Calculated properties

Task: estimate the r²SCAN on r²SCAN+rVV10 geometries result for an O atom (bonded to H and C, and to Hf of the surface; donating an H bond to O) of intact adsorbed EtCOOH on bare monoclinic HfO2(-111) (coverage 0.76 per nm²) (remark: at best metastable, as a reacted form is lower; a bond of the surface opens).
Answer: Q_Bader of O (ground state) -1.22 e, Bader charge on core-ionised O, counting the hole's positive charge -0.77 e and adsorbate Bader electron gain in the core-hole state (overstates charge transfer) 0.29